First-principles data

Within DFT-r2SCAN, Ti2RhZn (P4/mmm) is found to have a real part of the dielectric constant at a wavelength of 633 nm of -2.8 and an imaginary part of the dielectric function at 633 nm of 20. La2Rh4ZnAs3 (P-4m2) was studied in DFT-r2SCAN, where its calculated energy band gap equals 0.00 eV. Nb4AuIn (Cmmm) was studied in DFT-r2SCAN, where its indium 5p occupation number per atom equals 2.4 and its EF-referenced center of mass of the occupied In 5p partial DOS equals -3.33 eV. 99Ru Mössbauer spectroscopy of Cs3Ru2As3 (P21/m) was studied in r2SCAN+rVV10, where its Ru IS vs. Ru metal equals -0.38 mm/s, its e²qQ for Ru equals -0.70 mm/s, its electric field gradient Vzz at Ru equals -8.98 ×10²¹ V/m² and its electric field gradient asymmetry η at the ruthenium nucleus equals 0.50. Tl2AgCuCl5 (Cmc21) was studied in r2SCAN+U+rVV10, where its ⟨q_Bader⟩(Tl) equals 0.79 e, its ⟨q_Bader⟩(Ag) equals 0.68 e, its ⟨q_Bader⟩(Cu) equals 0.80 e and its ⟨q_Bader⟩(Cl) equals -0.61 e. Within r2SCAN+rVV10, LiGaI4 (P21/c) is found to have an electron DOS mass mde of 2.1 m0, an effective density of states in the conduction band at 300 K of 7.8e+19 cm^-3, a gap to the next-higher conduction band of 0.00 eV, an effective mass of holes of 3.0 m0, an effective hole mass for density of states calculations of 4.8 m0 and an effective density of states in the valence band at 300 K of 2.6e+20 cm^-3. Mg2PtZn3 (R-3m) was studied in DFT-r2SCAN, where its reflectivity (450 nm) equals 62 %, its reflectivity (550 nm) equals 63 %, its reflectivity (633 nm) equals 68 % and its reflectivity (650 nm) equals 68 %. Mn2CoGaN (C2/m) was studied in DFT-r2SCAN, where its formation energy equals -0.28 eV per atom. Within DFT-HSE06, RbNbWO6 (Imma) is found to have a calculated energy band gap of 4.09 eV. SrLa3Se4 (Cmmm) was studied in r2SCAN+rVV10, where its interband ε2 averaged over 800–2500 nm equals 4.8. Within r2SCAN+rVV10, C5H18B9N (P-1) is found to have an electron band mass of 5.50 m0. Bi2MgMnSe4Br2 (C2/m) was studied in r2SCAN+rVV10, where its effective mass of holes in the a direction equals 0.49 m0, its mh* (∥ b) equals 0.56 m0 and its effective hole mass along the crystallographic c axis equals 3.8 m0. C7H4FeN3O2S2 (P-1) was studied in r2SCAN+rVV10, where its ⟨q_Bader⟩(Fe) equals 1.23 e, its ⟨q_Bader⟩(C) equals 0.06 e, its ⟨q_Bader⟩(O) equals -0.43 e, its ⟨q_Bader⟩(N) equals -0.42 e, its ⟨q_Bader⟩(H) equals 0.07 e and its ⟨q_Bader⟩(S) equals 0.09 e. Within DFT-r2SCAN, ZnV2O6 (Amm2) is found to have an effective mass of holes in the a direction of 1.4 m0 and a mh* (∥ b) of 2.8 m0. Within r2SCAN + SOC, Ba3Fe2TiO9 (P63mc) is found to have a magnetic anisotropy energy density of -0.13 MJ/m³ and a magnetic anisotropy energy (MAE) of -0.081 meV per magnetic atom. Within r2SCAN+rVV10, BaAuBi2 (Cmcm) is found to have a ratio of absorption cross-section to particle volume for a small sphere suspended in water at wavelengths of 400 to 700 nm of 17 μm²/μm³ and a ratio of absorption cross-section to particle volume for a small sphere suspended in water at wavelengths of 700 to 1350 nm of 8.2 μm²/μm³. Within DFT-r2SCAN, Ca2Pd2Cd (Immm) is found to have a cell volume per atom of 22.6 Å³/atom. Within DFT-r2SCAN, RhO(OH) (Pmn21) is found to have an electron DOS mass mde of 3.2 m0, an effective density of states in the conduction band at 300 K of 1.4e+20 cm^-3, a gap to the next-higher conduction band of 0.14 eV, an effective mass of holes of 2.5 m0, an effective hole mass for density of states calculations of 8.3 m0 and an effective density of states in the valence band at 300 K of 6e+20 cm^-3. Within DFT-r2SCAN, Pt3Sb (Cmmm) is found to have a ⟨q_Bader⟩(Pt) of -0.34 e and a ⟨q_Bader⟩(Sb) of 1.01 e. Within DFT-r2SCAN, Ra2PbCeO6 (R-3) is found to have a ΔE_hull of 0.0 meV per atom, a crystal binding energy relative to isolated atoms of 5.32 eV per atom, a calculated density of 8.75 g/cm3 and a formation enthalpy with spin-orbit coupling of -2.620 eV per atom. KMn(CO3)F (P-6c2) was studied in r2SCAN+U, where its average QTAIM atomic volume of K equals 18.7 Å^3, its average QTAIM atomic volume of Mn equals 10.9 Å^3, its average QTAIM atomic volume of C equals 3.5 Å^3, its average QTAIM atomic volume of O equals 15.1 Å^3 and its average QTAIM atomic volume of F equals 16.3 Å^3. Nb2AuAl (I4/mmm) was studied in DFT-r2SCAN, where its modulus of rigidity equals 44.0 GPa, its tensile modulus equals 122 GPa, its lateral contraction ratio ν equals 0.38, its calculated density equals 10.1 g/cm3, its bulk modulus of elasticity equals 174 GPa and its universal anisotropy factor AU equals 20. Eu2OI2 (Ibam) was studied in r2SCAN+rVV10, where its partial DOS of Eu 5d states at EF per eV and Eu atom equals 0.010, its partial DOS of Eu 4f states at EF per eV and Eu atom equals 0.30, its partial DOS of O 2p states at EF per eV and O atom equals 0.013 and its partial DOS of I 5p states at EF per eV and I atom equals 0.005. Within DFT-r2SCAN, Sc2GeSb (Cmcm) is found to have an average QTAIM atomic volume of Sc of 12.2 Å^3, an average QTAIM atomic volume of Ge of 28.2 Å^3 and an average QTAIM atomic volume of Sb of 36.4 Å^3.